Simulation summary

Formula & Symmetry & Case & Method & Remark & Result \\
\hline
reaction Ti(CH3CH(CH3)O)* → Ti(CH3C(CH3)O)* + H* on Al-terminated γ-TiAl(110) & - & - & RPBE//rev-vdW-DF2 & the barrier may be too low, as DFT didn't follow the whole path & activation barrier from the adsorbed reactant 0.91 eV \\
interstitial F in amorphous In-Ga-Zn-O with an In:Ga:Zn atomic ratio of 10:1:1 & - & at a site where it rests at charge -1 as a fluoride ion, with F bonded to In at 2.16 Å, In at 2.33 Å, In at 2.52 Å, Fermi level at the conduction band minimum, against ½F2 & HISS & a learned potential made the glass; not checked against measurements; one site in one model & formation energy (charge -1) -3.48 eV \\
the reaction Rh(cod)(Cp)* → Rh(cyclo[CCHCHCHCH])(cod)* + H* on Rh(111) precovered with 5.1 O per nm² & - & 1.57 nm² cell, cod: 1,5-cyclooctadiene & harmonic transition-state theory on optB88-vdW//rev-vdW-DF2 & the same calculation in rev-vdW-DF2 missed its lab check on clean surfaces' barriers; the barrier may be too high, as the path starts above the reactants' lowest state; any barrier to entering the layer is left out; may be too fast, as any rise to the separated fragments isn't counted & log10 of the reaction probability per collision from the gas (300 °C, if the layer doesn't block it) 0.0 \\
IrF$_{6}$(ads) on NH-precovered Ir(111) with a NH areal density of 3.9 × 10^14 cm⁻² & - & 1.03 nm² cell & rev-vdW-DF2 & the layer has a lower arrangement that the search missed; the search may have missed a lower arrangement of the layer & shortest bond from adsorbate F to surface Ir 2.17 Å; longest Ir-F bond length within the adsorbate 2.01 Å \\
C in place of one Ta atom 3.3 Å below the N-terminated ε-TaN(10-11) surface & - & C relaxes off the site & rev-vdW-DF2 & - & height of C above the clean surface's top atoms -2.54 Å; displacement of C from the lattice site 1.28 Å; distance from C to the nearest N 1.35 Å; Bader charge of C -0.26 e; largest displacement of a host atom 0.34 Å \\
anatase TiO2 with 4 Sc for Ti and 2 O vacancies in 8 formula units & - & lowest arrangement found, stress-free, space group C2/m, the ideal anatase cell's axes a ≤ b, single domain at 0 K and fixed strain & r2SCAN+rVV10 with PBEsol's Born charges and ε∞ & this method missed its lab check; the anatase cell is partly reconstructed & mean static permittivity 15.5; static permittivity along a 13.1; static permittivity along b 16.0; static permittivity along c 17.3 \\
freestanding (100)-oriented brookite (Pbca) TiO$_{2}$ film 6 cation layers thick & - & indexed on a 9.2 × 5.4 × 5.1 Å cell, at -2% biaxial strain, bare & HSE06 on r2SCAN+rVV10 geometries & not checked against measurements & surface energy (mean of both faces, relative to the equally strained crystal) 1.15 J/m2; magnitude of the difference between its faces' vacuum levels 0.00 eV \\
gas-phase reaction AlH3(OH2) → AlH3 + H2O & - & - & a collision-limit estimate on ωB97M-V//PBE0-D3(BJ) & not checked against measurements & log10 of an upper bound on the high-pressure rate constant in s⁻¹ (200 °C) 7.6; log10 of an upper bound on the high-pressure rate constant in s⁻¹ (300 °C) 9.0; log10 of an upper bound on the high-pressure rate constant in s⁻¹ (400 °C) 10.0 \\
clean Cu(111) & - & reaction HfCl4 → HfCl3* + Cl* at a full inhibitor layer of CF3COOH (bound by CF3COOH → C2O2F3* + ½ H2; 6.1 per nm²), less one molecule per cell,, 1.48 nm² cell, gas at 10 Pa & transition-state theory on r2SCAN+rVV10 & not checked against measurements; from a constrained structure, not a true saddle; the inhibitors move aside, over an unknown barrier; the product can fall back, so it assumes a further step that takes 1 s; the top may be a constrained point on the way into the layer; with estimated vibrations & log10 of the net rate per site in s⁻¹, ignoring competing reactions (150 °C) 4.0; log10 of the net rate per site in s⁻¹, ignoring competing reactions (250 °C) 2.0; log10 of the net rate per site in s⁻¹, ignoring competing reactions (350 °C) -0.2 \\
Si-terminated fluorite CoSi2(111) / B20 CoSi(001) junction & - & listed from the bottom up, matched at 5:3 surface cells, strained by up to 2.5%, each crystal's close-packed rows turned from the last one's by 7° & LDA + Landauer transport & the same calculation in r2SCAN missed its lab check on sharp joins of pure metals; an idealized interface; sensitive to the cell, as the crystal has few channels; its magnetic state is unsure & specific resistance of one spin channel alone (spin up) 44.5 fΩ m²; specific resistance of one spin channel alone (spin down) 44.5 fΩ m² \\
cubic Y2O3 & Ia-3 & Cu on Y's site, in its lowest form at each charge & HSE06 hybrid DFT & the supercell may bias an open shell's anisotropy; not checked against measurements & slope of the formation energy with tensile biaxial strain in the (001) plane (charge -1, Fermi level at the valence band top, minimum over orientations) 18 meV/%; slope of the formation energy with tensile biaxial strain in the (001) plane (charge -1, Fermi level at the valence band top, maximum over orientations) 30 meV/%; slope of the formation energy with tensile strain under uniaxial stress along [110] (charge -1, Fermi level at the valence band top, minimum over orientations) -29 meV/%; slope of the formation energy with tensile strain under uniaxial stress along [110] (charge -1, Fermi level at the valence band top, maximum over orientations) 51 meV/% \\
t-ZrO$_{2}$:Mg (P42/nmc) with 9.38% Mg on the cation sublattice and 4.69% charge-compensating V_O on the O sublattice & - & stress-free, one quasi-random Zr29Mg3O61 cell & r2SCAN+rVV10 & - & effective coordination number of Mg 5.4; mean bond length of Mg 2.117 Å; effective coordination number of Zr 6.8; mean bond length of Zr 2.154 Å; effective coordination number of O 3.5; mean bond length of O 2.152 Å \\
clean Co(0001) & - & surface Co atom (bonded to 9 Co, and to O of the adsorbate; 0.1 Å above the adsorbate-free surface's top heavy atom; one of 4 alike) beside intact adsorbed MoO2Cl2, coverage 1.19 per nm² & r2SCAN+rVV10 & partly dissociated, with a bond stretched by over 18%; at best metastable, as a reacted form is lower & shortest bond length Co-Co 2.44 Å; longest bond length Co-Co 2.52 Å; bond length Co-O (to the adsorbate) 2.08 Å \\
hexagonal CdSe & - & boron at the cadmium position & HSE06 hybrid DFT & this method missed its lab check & highest stable charge 1 e; lowest stable charge 0.00 e \\
slab model of the tetragonal ZrO$_{2}$ (101) surface (P42/nmc, free-standing, 5 cation layers) & - & indexed on a 3.6 × 3.6 × 5.2 Å cell, at -3% biaxial strain, bare & one-shot HSE06 on r2SCAN+rVV10 orbitals and geometries & not checked against measurements; the k-mesh can miss a band edge & electron affinity (from the bulk band edge, mean of both faces) 2.62 eV \\
a-InGaZnO (In:Ga:Zn = 2:2:1) & - & In atom (bonded to 5 O; 2.90 Å from the defect) at interstitial H (charge -1; as a hydroxyl; nearest metals In at 2.5 Å, In at 2.7 Å, Ga at 2.8 Å, In at 2.8 Å and In at 2.9 Å) & HSE06 on r2SCAN geometries & such values missed their lab check, which had only other elements; a learned potential made the glass; metals trap two of the electrons, and in HSE06 such forms are almost never as stable as charge +1 & quadrupole coupling C_Q of ¹¹⁵In -367 MHz \\